According to HSE06, SnMn4Y2Si3 in Amm2, orthorhombic has a density of states within about 0.2 eV of the Fermi level of 0.252 states/eV per atom, a spin polarisation near the Fermi level of -28.02 % and a largest spin moment on one atom of 4.105 μB.
According to WC, ZnRh2Si in P4/mmm, tetragonal (lattice fixed to that of Rh2ZnAl) has a density of states within about 0.2 eV of the Fermi level of 0.359 states/eV per atom and a mean Fermi velocity of 4.728 10⁵ m/s.
According to HSE06, Cu5Ti in Cmmm, orthorhombic has a density of states within about 0.2 eV of the Fermi level of 0.471 states/eV per atom, a shear modulus (Hill average) of 46.66 GPa, a Young's modulus (Hill average) of 125.0 GPa, a Poisson's ratio (Hill average) of 0.340, a longitudinal speed of sound in a polycrystal of 4.921 km/s and a transverse speed of sound in a polycrystal of 2.426 km/s.
According to r²SCAN, TaO in R-3m, rhombohedral has a density of states within about 0.2 eV of the Fermi level of 0.403 states/eV per atom and a mean Fermi velocity of 8.196 10⁵ m/s.
At the HSE06 level, InCu2Ni in P4/mmm, tetragonal shows a density of states within about 0.2 eV of the Fermi level of 0.327 states/eV per atom and a mean Fermi velocity of 8.687 10⁵ m/s.
According to LDA, Sn2AsI in R-3m has a density of states within about 0.2 eV of the Fermi level of 0.130 states/eV per atom.
At the r²SCAN level, SnGe5C2 in R3m, rhombohedral ((0001) in-plane biaxial strain of +1.5%, no out-of-plane cell relaxation) shows a density of states within about 0.2 eV of the Fermi level of 0.061 states/eV per atom, an energy relative to the unstrained cell of 4.812 meV/atom and a mean in-plane stress, positive in tension of 2.644 GPa.
According to GGA-PBEsol, MnSi2 in I4/mcm, tetragonal has a density of states within about 0.2 eV of the Fermi level of 0.615 states/eV per atom.